{"compound": "CoGe₂Ni₃Si₂", "space_group": "Pm", "method": "SevenNet-l3i5 (machine-learned potential)", "compression modulus [GPa]": 165}
{"compound": "ordered Sc₀.₂₅Al₀.₇₅N", "space_group": "P3m1", "method": "PBEsol", "V/N [Å³/atom]": 11.3}
{"compound": "HfSnS4", "space_group": "P3m1", "system": "P substituting for S (site 3 of 4), 25% P", "method": "LDA", "remark": "doubtful", "total magnetization of the cell [Bohr magnetons]": 0.047, "maximum local spin moment [Bohr magnetons]": 0.016}
{"compound": "ordered Hg₀.₅Zn₀.₅S", "space_group": "R3m", "method": "Stillinger-Weber (force field)", "V/N [Å³/atom]": 22.3}
{"compound": "ordered PtGe₀.₅Si₀.₅", "space_group": "Pmc2₁", "system": "(010) facet, 6.0 Å thick film", "method": "PBEsol", "mean distance to the closest neighbouring atom [angstrom]": 2.374, "slab thickness between the outermost nuclei [angstrom]": 4.437, "shortest interatomic distance [angstrom]": 2.323}
{"compound": "ordered PbSe₀.₈Te₀.₂", "space_group": "C2/m", "system": "(100) facet, 12.6 Å thick film", "method": "PBEsol", "E_vac − E_VBM [eV]": 4.61}
{"compound": "4H-CdI₂", "method": "PBE+D3(BJ)", "directionally averaged hole effective mass (harmonic mean) [mₑ]": 0.720}
{"compound": "alpha-NaVO3", "space_group": "C2/c", "system": "(001) surface, 11.2 Å film", "method": "PBE", "specific surface energy [J/m^2]": 0.41}